DFT results

In the lab, RhBi (P63/mmc) shows a density of 12.5 g/cm³ (powder, 293 K, annealed at 250 C, immersion in CCl4). Within DFT-r2SCAN, RhBi (#62) is found to have a density of 12.33 g/cm³, an energy above competing phases of -26 meV/atom, a cohesive energy of 4.05 eV/atom and a states at Fermi level of 0.55 per eV per atom.